First-principles data

| crystal | symmetry | case | theory | median ħω of optical transitions [eV] |
|---|---|---|---|---|
| MgTe | P4<sub>2</sub>/mnm, tetragonal | +0.5% [100] uniaxial strain | TASK | 7.214 |